hauerite (manganese disulfide) (#205) was studied in r2SCAN meta-GGA, where its bulk modulus K equals 66 GPa. As measured, it has a bulk modulus of 76 GPa (hauerite, static compression). Within HSE06 hybrid DFT, Mn5Si3O12 (#230) (remark: in the listed cell's axes, as a mean over any domains of the calculated C2/c structure) is found to have a stiffness matrix element C11 of 235 GPa, a stiffness matrix element C12 of 106 GPa, a stiffness matrix element C13 of 106 GPa, a stiffness matrix element C33 of 235 GPa, a stiffness matrix element C44 of 57.8 GPa and a stiffness matrix element C66 of 57.8 GPa.